First-principles data

formula  symmetry  system  functional  remark  ionization energy [eV]
Cu2CdSiSe2S2  C2  (201) slab, S termination above Si, from the bulk band edges  HSE06  -  5.9
La2(HPO3)3·H2O  C2/c  (100) slab, HO termination above H, from the bulk band edges  HSE06  -  8.6
Ba7Ir6O19  C2/m  (001) slab, Ba termination above O, from the bulk band edges  r2SCAN  -  2.7
AgCuIn2Se4  I-4  (001) slab, half a layer of Se termination above AgIn, from the bulk band edges  HSE06  -  5.1
ordered GeTe0.8Se0.2  C2/m  (31-2) slab, Ge5Te4Se termination above Ge5Te4Se, from the bulk band edges  r2SCAN+rVV10  -  4.1
SrAl2SiO3N2  P2_12_12_1  (010) slab, N (out of AlN) termination above Al (out of AlN), Sr, O, AlON, SiO, SiO, AlON, O, Sr, AlN, AlN and Sr, from the bulk band edges  r2SCAN  -  5.8
Sm(NH2SO3)3·2H2O  P-1  (010) slab, 3 H termination above NH2O, from the bulk band edges  r2SCAN+rVV10  4f levels left out  7.3
Cs2Ge2Se5  C2/c  (100) slab, Se termination above Se and Cs, from the bulk band edges  HSE06  -  5.6
Cu6Zn3Sn3Se4S8  Cm  (20-1) slab, Cu6Se4S2 termination above Zn3Sn3S6, from the bulk band edges  HSE06  -  6.1
Ba2IrO5  Pnma  (001) slab, Ba termination above O, from the bulk band edges  HSE06  -  4.4
K9Fe2S7  P213  (100) surface, ending in K over KS, from the bulk band edges  HSE06  -  3.8
huntite-type yttrium gallium borate  R32  (10-11) slab, 2 O termination above Ga, from the bulk band edges  HSE06  -  8.9
monoclinic nickel diphosphide  -  (001) slab, P termination above Ni, from the bulk band edges  r2SCAN  -  5.5
cobalt(II) fluoride  P4_2/mnm  (100) slab, F termination above Co, from the bulk band edges  HSE06  -  8.2
LiCaGaN2  P2_1/c  (102) slab, LiGa termination above N, from the bulk band edges  r2SCAN  -  3.4
HfTiO4  I41md  (100) surface, ending in O over HfTiO2, from the bulk band edges  HSE06  -  8.2
Sr2NdCu2NbO8  I4/mcm  (116) slab, half a layer of O termination above 2 O, from the bulk band edges  HSE06  4f levels left out  6.5
CsCuUSe3  Cmcm  (010) surface, ending in Cs over 2 Se, from the bulk band edges  HSE06  -  3.2
ordered Hf0.75Ti0.25O2  I-42m  (101) slab, O termination above Hf, from the bulk band edges  HSE06  -  7.0
AgAlTeS  Cc  (110) slab, Te termination above Al, from the bulk band edges  r2SCAN+rVV10  -  5.8
AgIrF6  R-3  (10-14) slab, F termination above F, from the bulk band edges  HSE06  -  8.8
In2VTe4  P-3m1  (0001) slab, Te termination above In, from the bulk band edges  r2SCAN+rVV10  -  4.5
rhenium oxytetrafluoride  C2/c  (100) slab, 2 F termination above OF, from the bulk band edges  r2SCAN+rVV10  -  7.1
half-Heusler LiAlSi  -  (311) slab, half a layer of Li termination above Al, from the bulk band edges  r2SCAN  -  3.3
cobalt antimony sulfide  P2_13  (110) slab, 2 Sb termination above CoSbS, from the bulk band edges  r2SCAN  -  4.9
Ba2CoO4  Pnma  (100) slab, O (out of BaO) termination above Ba (out of BaO) and Ba, from the bulk band edges  HSE06  -  4.7
Ba3Zr2Se7  I4/mmm  (001) slab, Se termination above Ba, from the bulk band edges  r2SCAN+rVV10  -  4.3
Ag2ZnSiS4  Pc  (011) surface, ending in half a plane of Ag over Ag and S, from the bulk band edges  HSE06  -  6.3
SrSnTeO6  P312  (2-1-12) surface, ending in O over O and SrSnTeO2, from the bulk band edges  r2SCAN  -  7.1
Ag3SbO4  P4_122  (100) slab, Ag termination above Ag and Sb, from the bulk band edges  HSE06  -  6.3
Gd2ZnO4  C2/m  (100) slab, O termination above O and Gd, from the bulk band edges  HSE06  -  7.0
NbS3-I  P-1  (001) surface, ending in 2 S over 2 S and Nb, from the bulk band edges  HSE06  -  5.3